At the GGA-PBEsol level, the Cu solute atom at the (0001) surface of Ru (elemental ruthenium) (#194) (unreconstructed, with the A step (close-packed, with a square microfacet), on the vicinal (01-19) surface with terraces 10.5 Å wide on average, between A and B steps in turn, one Cu per 8.1 Å of step, with Cu as an adatom on the terrace, in an fcc hollow) (remark: not checked against measurements; on a coarse k-mesh) shows a site energy referenced to the most favourable on-terrace adatom site of 0.02 eV. At the GGA-PBEsol level, the Cu solute atom at the (111) surface of Pt (platinum) (#225) (unreconstructed, with the B step (close-packed, with a triangular microfacet), on the vicinal (332) surface with terraces 12.8 Å wide, one Cu per 8.3 Å of step, with Cu as an adatom on the terrace, in an hcp hollow) (remark: not checked against measurements; on a coarse k-mesh) shows a site energy referenced to the most favourable on-terrace adatom site of 0.04 eV.